Calculated properties

[r2SCAN+rVV10 with HSE06 band edges] Pnma PtSi(011) on Fd-3m Si(111) (remark: this method failed a lab check: a barrier's change between two metals on one substrate): electron barrier = 0.840 eV, hole barrier = 0.276 eV [measured: PtSi on Si: Schottky barrier for electrons 0.84 eV (n-type), Schottky barrier for holes 0.25 eV ((001) face, laterally homogeneous, image-force corrected, I/V)]
[r2SCAN+rVV10] Pm-3m NdB6(111) on Pbam Ru5Si3(100): work of separation = 3.18 J/m², shortest distance across = 2.02 Å, contact potential = -0.520 eV
[r2SCAN+rVV10 with HSE06 band edges] cubic RuSi(100) with a fluorite CaF2(111) overlayer, fit 2: valence offset (film less substrate) = -5.75 eV, conduction offset (film less substrate) = 3.04 eV
[r2SCAN+rVV10 with HSE06 band edges] ZrNCl/GaS van der Waals heterostructure (remark: this method failed a lab check: barrier for holes): hole barrier from the lower sheet into the upper = 0.605 eV
[r2SCAN+rVV10 with HSE06 band edges] hexagonal WSe2(0001) with a rhombohedral CsICl2(0001) overlayer: valence offset (film less substrate) = -1.08 eV, conduction offset (film less substrate) = 0.707 eV
[r2SCAN+rVV10] LaScO3(001) covered by Bi(0001): spacing = 2.68 Å
[r2SCAN] B1 ZrN: density = 7.25 g/cm³, cohesive energy = 7.18 eV/atom, states at Fermi level = 0.325 per eV per atom [measured: density 7.349 g/cm³ (NaCl type, X-ray density), cohesive energy 7.25 eV per atom (NaCl type)]
[r2SCAN+rVV10 with HSE06 band edges] cubic Ho2O3(110) with a SiC(110) [F-43m] overlayer (remark: 4f levels left out): valence offset (film less substrate) = 1.88 eV, conduction offset (film less substrate) = -1.44 eV